{"compound": "Cu₄Sc₃Ge₄", "space_group": "Immm", "method": "anisotropic Eliashberg theory in r2SCAN", "superconducting temperature by anisotropic Eliashberg theory in r2SCAN [K]": 0.0}